At the HISS level, interstitial O in amorphous In-Ga-Zn oxide (In:Ga:Zn = 10:1:1) (at a site where it rests at charge 0 as a peroxide ion, with O bonded to Ga at 1.87 Å, In at 2.24 Å, and O bonded to In at 2.21 Å, In at 2.30 Å, Fermi level at the conduction band minimum, against ½O2) (remark: a learned potential made the glass; not checked against measurements, and a related check on crystals missed; one site in one model) shows a formation energy (charge 0) of 0.76 eV and a formation energy (charge -2) of -0.61 eV. According to RPBE//r2SCAN+rVV10, the reaction SiCl4(g) + H* → SiCl3* + HCl(g) (exchange with a surface group; the two bonds swap partners) at a surface Ge atom next to Si on H-passivated Si(001)-(2×1) (slab model with a 2.36 nm² lateral cell) (remark: not checked against measurements) has an adsorption energy before reaction (negative if bound) of 0.25 eV and a reaction energy (from the separated reactants to the separated products) of 0.73 eV. At the optB88-vdW//r2SCAN+rVV10 level, the reaction N-H* + Ru(C6H6)(chd) → N-Ru(chd)(C6H6·H)* (Ru(C6H6)(chd) = (benzene)(1,3-cyclohexadiene)ruthenium) on AlN(0001) with every outermost Al atom capped, 75% by NH2 and 25% by NH3 (1.00 nm² of surface per supercell) (remark: not checked against measurements; the polar slab has an unscreened field) shows a reaction energy (from the separated reactants to the adsorbed products) of 1.69 eV. At the r2SCAN+rVV10 on r2SCAN geometries level, one impact of a neutral 25 eV Ar atom on fluorinated monoclinic HfO2(-111), with 18.3 F per nm² (incident along the normal, aimed at a point 0.1 Å from the middle of the widest gap between the top atoms, on a line that passes 1.73 Å from F 1.0 Å above the top and 1.85 Å from F 0.3 Å above the top, slab at 0 K, at the moment of the greatest force on the projectile) (remark: not checked against measurements; one trajectory, not a mean) shows a potential energy (relative to the slab at rest and the projectile far away) of 17.68 eV. According to B2GP-PLYP-D3(BJ)//ωB97X-D3(BJ), dissociative electron capture by gaseous SnBr3 to give SnBr2 + Br⁻ (remark: not checked against measurements) has a thermochemical threshold energy at 0 K of -1.85 eV. According to scalar-relativistic Hartree-Fock, an isolated pair of neutral Cu and Ir atoms (lowest electronic state found, spin-unrestricted) (remark: unlike r2SCAN's) has a net number of unpaired spins (0.7 Å apart) of 2, a net number of unpaired spins (0.8 Å apart) of 2, a net number of unpaired spins (0.9 Å apart) of 2, a net number of unpaired spins (1 Å apart) of 2 and a net number of unpaired spins (2.2 Å apart) of 4. According to r2SCAN ΔSCF on r2SCAN+rVV10 geometries, a C atom (bonded to 3 H and N; one of 2 alike) of intact adsorbed SiH3(NMe2) on bare amorphous InGaZnO4 substrate (adsorbate coverage of 0.86 per nm²) (remark: its lab check passed, but had no case like this; one small patch, and a learned potential made the glass; at best metastable, as a reacted form is lower) has a core-level C 1s binding energy (from the vacuum level of the adsorbate-free surface, calibrated to one measured line) of 291.16 eV. According to r2SCAN+rVV10, single Ir atom on a pristine graphene monolayer without a substrate (at its final position after adsorption) has a Bader charge of Ir of 0.09 e, a Hirshfeld moment of Ir of 1.02 μB, a net spin moment of 1 μB and a shortest Ir-C distance of 2.06 Å. At the harmonic transition-state theory on rev-vdW-DF2 level, HCOOH* → HCO* + OH* on CO-precovered Rh(111) (6.0 CO/nm²) (slab area 1.01 × 10⁻¹⁴ cm² per cell) (remark: this method missed its lab check on clean surfaces' barriers; the barrier may be too high, as the path starts above the reactants' lowest state) shows a log10 of the forward rate constant in s⁻¹ (200 °C) of 4.2, a log10 of the forward rate constant in s⁻¹ (300 °C) of 5.5, a log10 of the forward rate constant in s⁻¹ (400 °C) of 6.4 and a log10 of the backward rate constant in s⁻¹ (300 °C, per site at unit coverages) of 7.3. At the r2SCAN + T-matrix and Boltzmann transport level, S on P's site in zinc-blende BP in F-43m (charge +1, no free-carrier scattering, 1e20 defects/cm³) (remark: this method missed its lab check on dopants that give free carriers) shows a lattice thermal conductivity at 200 K of 856 W/(m K), a lattice thermal conductivity at 400 K of 301 W/(m K) and a lattice thermal conductivity at 600 K of 182 W/(m K). At the HSE06 hybrid DFT level, Ni2SbTe2 in No. 194 (r2SCAN lattice parameters and atomic positions) (remark: without dispersion, so weakly bound layers or chains may lie too far apart) shows a ballistic conductance per area (across the (0001) plane) of 0.158 ×10¹⁵ S/m², a ballistic conductance per area (across the (10-10) plane) of 0.403 ×10¹⁵ S/m², a ballistic conductance per area (across the (11-20) plane) of 0.402 ×10¹⁵ S/m² and a ballistic conductance per area (across the (10-11) plane) of 0.396 ×10¹⁵ S/m². At the r2SCAN+rVV10 level, polar orthorhombic (Pca21) Hf0.5Zr0.5O2 with Ge on 9.38% of the cation sites (zero pressure, one Zr15Hf14Ge3O64 SQS) shows a volume per cation site of 33.38 Å³ and a mean polar displacement of the anions from their fluorite sites of 0.212 Å.